With r²SCAN, we obtain for half-Heusler TiPtGe (F-43m) a formation enthalpy of -0.97 eV atom⁻¹.